CaGaP (space group P4/nmm) by DFT (r2SCAN) → net magnetic moment μ 0.00 Bohr magnetons per atom